GGA-PBE run on Ni3CuSn2 (space group P-6m2), (11-20) surface, 6.5 Å film finished: density of electronic states g(E) within roughly 0.2 eV on either side of the Fermi level = 0.720 states/eV per atom
HSE run on indium monosulfide (InS), Sb replacing S in a sheet, 12.5% Sb-doped (remark: doubtful: the step to a band edge, which was taken from another method's bands, may not hold here) finished: E_vac − E_CBM = 6.2 eV